First-principles data

crystal; space group; case; theory; remark; result
Cu5As; Cmmm; on the lattice of Fe5As; PBEsol; -; "average nearest-neighbor distance 2.407 Å; average Cu-site bond length (first coordination sphere) 2.579 Å"
Gd₃AlC; No. 221; -3.6% biaxial strain in the (001) plane, other dimensions held; PBEsol; -; "average nearest-neighbor distance 2.561 Å; shortest Gd–X distance (X in the first shell) 2.349 Å; d_max from Gd to its first coordination shell 2.436 Å"
Hf₂ZrCN₂; No. 156; +3% uniaxial strain along [11-20], other dimensions held; r2SCAN; -; "average nearest-neighbor distance 2.259 Å; shortest Zr–X distance (X in the first shell) 2.312 Å; d_max from Zr to its first coordination shell 2.413 Å"
CaGe; Cmcm; on the lattice of CaSn; PBEsol; -; "average nearest-neighbor distance 3.000 Å; ⟨dNN⟩ (Ge site, 9-fold coordination) 3.179 Å"
CaF2-type cobalt disilicide; -; +2.25% shear strain between [110] and [001]; r2SCAN; -; "average nearest-neighbor distance 2.291 Å; shortest Si–X distance (X in the first shell) 2.291 Å; d_max from Si to its first coordination shell 2.311 Å"
K₂Ca₂BiAs; No. 99; +1.5% biaxial strain in the (001) plane, other dimensions held; r2SCAN; -; "average nearest-neighbor distance 3.200 Å; shortest Bi–X distance (X in the first shell) 3.199 Å; d_max from Bi to its first coordination shell 3.472 Å"
zincblende zinc sulfide; No. 216; +1.5% shear strain between [110] and [001]; r2SCAN; -; "average nearest-neighbor distance 2.329 Å; shortest Zn–X distance (X in the first shell) 2.329 Å; d_max from Zn to its first coordination shell 2.337 Å"
CaCo2GeP; I4mm; on the lattice of SrCo2GeP; r2SCAN; -; "average nearest-neighbor distance 2.405 Å; ⟨dNN⟩ (Ca site, 12-fold coordination) 3.240 Å"
alpha-vanadium pentoxide; -; +2.25% shear strain between [010] and [100]; r2SCAN; -; "average nearest-neighbor distance 1.685 Å; d_max from V to its first coordination shell 2.028 Å"
ordered Si₀.₅Ge₀.₅O₂; No. 9; +0.8% biaxial strain in the (001) plane; r2SCAN; doubtful: two programs disagree under PBEsol; average nearest-neighbor distance 1.638 Å
ZrMoN; No. 31; on the lattice of TiMoN; r2SCAN; -; "average nearest-neighbor distance 2.067 Å; ⟨dNN⟩ (Zr site, 3-fold coordination) 2.141 Å"
ordered W₀.₇₅Mo₀.₂₅; No. 65; on the lattice of W3Cr; r2SCAN; -; "average nearest-neighbor distance 2.662 Å; ⟨dNN⟩ (Mo site, 14-fold coordination) 2.860 Å"